Within PBE, a neutral C vacancy in Si2GeC (P-4m2) (32-atom cell) is found to have a mean outward shift of the defect site's first shell of neighbours of -0.162 Å and a largest shift of a host atom of 0.306 Å.